Computed values

titanium aluminide (TiAl) in P-6m2
functional: MACE-MPA-0 (machine-learned potential)
remark: without LO-TO splitting
highest phonon wavenumber at q = 0 (without LO–TO splitting): 215 1/cm

Pb4SSe2Te in Pmmm
functional: PET-OMat-S (machine-learned potential)
remark: without LO-TO splitting
highest phonon wavenumber at q = 0 (without LO–TO splitting): 164 1/cm

As1 Br1 W1, isolated sheet, in-plane strain: +0.5%, biaxial
functional: PET-OMAD-S (machine-learned potential)
remark: without LO-TO splitting
highest phonon wavenumber at q = 0 (without LO–TO splitting): 257 1/cm

ordered Ta0.5Nb0.5VO5 in Pm, under biaxial strain of +1.2% in the (100) plane
functional: PBEsol
remark: without LO-TO splitting
highest phonon wavenumber at q = 0 (without LO–TO splitting): 950 1/cm

Fe1 Se4 Ta1, isolated sheet, uniaxial strain of +3.6% parallel to the shortest primitive vector
functional: PET-MAD-S 1.6 (machine-learned potential)
remark: without LO-TO splitting
highest phonon wavenumber at q = 0 (without LO–TO splitting): 308 1/cm

Cd1 O3 Zn2 in I-4m2, under biaxial strain of +1.5% in the (001) plane
functional: PET-MAD-S 1.6+D3(BJ) (machine-learned potential)
remark: without LO-TO splitting
highest phonon wavenumber at q = 0 (without LO–TO splitting): 514 1/cm

ordered InSe0.5S0.5 in Pmn2_1
functional: PBEsol
remark: without LO-TO splitting
highest phonon wavenumber at q = 0 (without LO–TO splitting): 290 1/cm

Co2 Rh1 in P-3m1
functional: PET-OMat-S (machine-learned potential)
remark: without LO-TO splitting
highest phonon wavenumber at q = 0 (without LO–TO splitting): 269 1/cm